First-principles data

According to r²SCAN+D3(BJ), tin incorporated on the zirconium sublattice (site 3 of 3) in ScZr₅N₆ in C2/m, No. 12 (1/15 substitution) has a ΔE_sub of 6.27 eV.
At the DFT-HSE06 level, Sn substituting for As (site 2 of 2) in Ga6PAs5 in P31m (1 in 15) (remark: doubtful: it includes the strain energy of another functional's geometry) shows a ΔE_sub of 2.22 eV.
At the rev-vdW-DF2 level, antimony incorporated on the selenium sublattice (next to 3 Mo) in NbMo₃S₄Se₄ in Pmm2, No. 25 (1/8 substitution) (remark: doubtful: it includes the strain energy of another functional's geometry) shows a ΔE_sub of 1.94 eV.
According to DFT-HSE06, iridium incorporated on the cobalt sublattice (3-fold site) in Rb₅Co₂O₄ in P-1, No. 2 (1/8 substitution) (remark: doubtful: it includes the strain energy of another functional's geometry) has a ΔE_sub of 2.43 eV.
At the MACE-MPA-0 (machine-learned potential) level, palladium incorporated on the tantalum sublattice (site 2 of 2) in TaSe₃ (tantalum triselenide) in P2₁/m, No. 11 (1/8 substitution) (remark: doubtful: it includes the strain energy of another functional's geometry) shows a ΔE_sub of 2.67 eV.
According to OFR2, yttrium incorporated on the calcium sublattice in CaMgAl₄ in F-43m, No. 216 (1/8 substitution) has a ΔE_sub of -0.70 eV.
According to DFT-HSE06, sulfur incorporated on the oxygen sublattice (site 4 of 4) in Cu₂InGaO₄ in Imm2, No. 44 (1/16 substitution) (remark: doubtful: it includes the strain energy of another functional's geometry) has a ΔE_sub of 2.66 eV.
At the DFT (LDA) level, Cu substituting for Ir (site 1 of 2) in TaIr in Pmma (1 in 12) (remark: doubtful: it includes the strain energy of another functional's geometry) shows a ΔE_sub of 1.44 eV.
At the DFT-r2SCAN level, bromine incorporated on the selenium sublattice (5-fold site) in BaBiSe₃ in P-1, No. 2 (1/18 substitution) (remark: doubtful) shows a ΔE_sub of -0.37 eV.
According to mBEEF, vanadium incorporated on the molybdenum sublattice in TiMoAlN in P6₃mc, No. 186 (1/8 substitution) (remark: doubtful: it includes the strain energy of another functional's geometry) has a ΔE_sub of -1.30 eV.
According to DFT-r2SCAN, phosphorus incorporated on the antimony sublattice in Ga₅AlAs₅Sb in Cm, No. 8 (1/4 substitution) has a ΔE_sub of -0.76 eV.
According to MACE-MPA-0+D3(BJ) (machine-learned potential), oxygen incorporated on the arsenic sublattice (next to 1 Ga and 3 In) in In₂GaAlAs₄ in Pm, No. 6 (1/16 substitution) has a ΔE_sub of -2.03 eV.
According to DFT-HSE06, Mn substituting for Cu in YCuW2O8 in P2/c (1 in 4) (remark: doubtful: it includes the strain energy of another functional's geometry) has a ΔE_sub of -1.31 eV.
At the BEEF-vdW level, W substituting for Sn in RuSn2 in I4/mcm (1 in 16) (remark: doubtful: it includes the strain energy of another functional's geometry) shows a ΔE_sub of 1.81 eV.
According to PET-OMat-S+D3(BJ) (machine-learned potential), Ge substituting for Bi in Sr3Bi2Se6 in R-3m (1 in 6) has a ΔE_sub of 0.83 eV.
According to r²SCAN+rVV10, Al substituting for Cd in MgCdHg2Te4 in R3m (1 in 4) (remark: doubtful) has a ΔE_sub of 0.75 eV.
At the SG4 level, In substituting for Ag (next to 7 Ag and 6 Cu) in Ag5Cu3 in Pmm2 (1 in 20) (remark: doubtful: it includes the strain energy of another functional's geometry) shows a ΔE_sub of -0.32 eV.
At the DFT-r2SCAN level, indium incorporated on the zinc sublattice (5-fold site) in Sr₂PdZn₃Ga₄ in C222, No. 21 (1/9 substitution) shows a ΔE_sub of -0.03 eV.
At the PET-OMat-S (machine-learned potential) level, nitrogen incorporated on the carbon sublattice in Ni₃InC in R-3m, No. 166 (1/7 substitution) shows a ΔE_sub of -0.28 eV.
According to DFT-r2SCAN, Mg substituting for In (site 2 of 2) in In2Ga6AsSb7 in P1 (1 in 6) has a ΔE_sub of -0.02 eV.
According to r²SCAN+rVV10, phosphorus incorporated on the oxygen sublattice (next to 4 Ta) in Mg₃Ta₆O₁₁ in P-3m1, No. 164 (1/22 substitution) has a ΔE_sub of 6.71 eV.
At the BEEF-vdW level, gallium incorporated on the zinc sublattice (next to 1 Ni and 2 Zn) in La₂NiZn₃ in Pmm2, No. 25 (1/12 substitution) shows a ΔE_sub of -0.42 eV.
At the DFT-PBEsol level, zirconium incorporated on the titanium sublattice (14-fold site) in Ti₄GeN₂ in Cmcm, No. 63 (1/24 substitution) shows a ΔE_sub of 0.36 eV.
According to MACE-MPA-0 (machine-learned potential), tin incorporated on the gallium sublattice (site 1 of 2) in In₅Ga₂As₇ in Cm, No. 8 (1/6 substitution) has a ΔE_sub of 0.78 eV.